First-principles data

Q: What does rev-vdW-DF2 give for In substituting for Mo in MoAl5 [R-3c] (1 in 8) (remark: doubtful: it includes the strain energy of another functional's geometry)?
A: The substitution energy is 3.7 eV.

Q: What does r2SCAN+D3(BJ) give for the Mg_Al defect in monoclinic AlSBr [C2/m] (1 in 12)?
A: The substitution energy is 1.0 eV.

Q: What does r²SCAN give for the S_O defect in rhombohedral Zn2KBO3Br2 [R32] (1 in 12)?
A: The substitution energy is 2.9 eV.

Q: What does rVV10 give for the Ta_Zr defect in trigonal PtSnZrS6 [P3m1] (1 in 4)?
A: The substitution energy is 1.9 eV.

Q: What does r2SCAN+SOC give for the Lu_Sc defect (5-fold site) in trigonal Sc5Te3 [P-31m] (1 in 30) (remark: doubtful: it includes the strain energy of another functional's geometry)?
A: The substitution energy is 0.1 eV.

Task: estimate the LAK result for the As_Te defect (site 1 of 2) in rhombohedral InSbTe2 [R3m] (1 in 14) (remark: doubtful: it includes the strain energy of another functional's geometry).
Answer: substitution energy 0.9 eV

Q: What does HSE give for Cs substituting for Ba in BaCrS2 [P4/nmm] (1 in 8)?
A: The substitution energy is 2.7 eV.

Task: estimate the rVV10 result for As substituting for Se (next to 2 Ta and 1 Zr) in Zr2TaSe6 [P-1] (1 in 24).
Answer: substitution energy 1.1 eV